Benchmark for 57R-SiC (R3m)

Lattice constant c
- measured: 128.437 Å (51R(2), hexagonal axes)
- measured: 129 Å (51R)
- measured: 128.18 Å (51R)
- calculated, PBE: 144.2 Å
- calculated, PBEsol: 143.6 Å

Lattice constant a
- measured: 3.073 Å (51R)
- calculated, PBEsol: 3.081 Å
- calculated, PBE: 3.095 Å